First-principles data

r2SCAN meta-GGA run on ordered Mg0.5Cd0.5S(1 0 0) (space group Pna21, No. 33), d_slab = 10.6 Å finished: surface energy per unit area = 0.53 J/m²
optPBE-vdW run on NiIr3(1 0 0) (space group I4/mmm, No. 139), d_slab = 3.7 Å (remark: doubtful: it includes the strain energy of another functional's geometry) finished: surface energy per unit area = 2.76 J/m²
DFT (PBEsol) run on La2SbTe3 (space group P4/nmm), (100) surface, 6.6 Å film finished: surface energy per unit area = 0.90 J/m²
HISS run on Y2Hf2Ir3 (space group R-3m), (10-11) surface, 7.8 Å film (remark: doubtful: it includes the strain energy of another functional's geometry) finished: surface energy per unit area = 2.11 J/m²
DFT-LDA run on MgZn3SSe3 (space group Cm), (010) surface, 4.0 Å film (remark: doubtful: it includes the strain energy of another functional's geometry) finished: surface energy per unit area = 0.51 J/m²
DFT (PBEsol) run on CrWB(1 0 0) (space group Immm, No. 71), d_slab = 7.6 Å finished: surface energy per unit area = 4.30 J/m²
PET-OMat-S (machine-learned potential) run on ZnRh2Y2(0 1 0) (space group Immm, No. 71), d_slab = 5.8 Å finished: surface energy per unit area = 1.29 J/m²
r2SCAN meta-GGA run on Cs2ThI6 (space group Fm-3m), (111) surface, 20.6 Å film finished: surface energy per unit area = 0.05 J/m²
HSE06 hybrid DFT run on Mo8W3Ta(0 0 1) (space group Immm, No. 71), d_slab = 9.4 Å (remark: doubtful: it includes the strain energy of another functional's geometry) finished: surface energy per unit area = 3.81 J/m²
HISS run on Zr5TaZn4 (space group P4/mmm), (110) surface, 7.1 Å film (remark: doubtful: it includes the strain energy of another functional's geometry) finished: surface energy per unit area = 2.03 J/m²
HSE12s run on W2Ti(1 1 0) (space group I4/mmm, No. 139), d_slab = 11.1 Å (remark: doubtful: it includes the strain energy of another functional's geometry) finished: surface energy per unit area = 2.94 J/m²
DFT (PBEsol) run on Au4RhSc5(1 1 0) (space group P4/mmm, No. 123), d_slab = 9.4 Å finished: surface energy per unit area = 1.27 J/m²